| Crystal | Space group | Case | Theory | Density of states within about 0.4 eV of the Fermi level [states/eV per atom] |
|---|---|---|---|---|
| Al4CuCo2Ru | #123 | point defect Au(Co) (site 1 of 2), site fraction 1/8 | DFT (r2SCAN) | 0.333 |